{"compound": "unsupported 8-cation-layer (101) slab cleaved from ferroelectric o-HfO₂ (Pca21)", "system": "polar axis along c, under +3% biaxial strain, clean surfaces", "method": "r2SCAN+rVV10", "remark": "not checked against measurements; it may have no barrier to the lower form; only metastable; the k-mesh can miss a band edge", "depth of the bulk conduction band minimum below the vacuum level of the positive polar face [eV]": 1.07, "electron affinity E_vac − EC (bulk EC, surface with negative bound polarization charge) [eV]": 2.52}
{"compound": "free-standing (111) slab of monoclinic (P21/c) Hf₀.₅Zr₀.₅O₂ with 8 cation layers", "system": "alternating Hf/Zr planes, optimized in-plane lattice constants, areas from the as-cut cell, no adsorbates", "method": "r2SCAN+rVV10", "remark": "not checked against measurements; the k-mesh can miss a band edge", "electron affinity (E_vac − bulk EC), higher-E_vac face [eV]": 3.05, "EA (bulk band edge, lower-vacuum-level surface) [eV]": 3.01}
{"compound": "unsupported 8-cation-layer (110) slab cleaved from ferroelectric o-ZrO₂ (Pca21)", "system": "c-axis polarization, 1 HF added to each side of the slab, in-plane cell area 37 Å²", "method": "r2SCAN+rVV10", "remark": "not checked against measurements; sensitive to the arrangement of H; the k-mesh can miss a band edge", "electron affinity (EA) based on the bulk conduction band edge, averaged over the top and bottom surfaces [eV]": 3.15}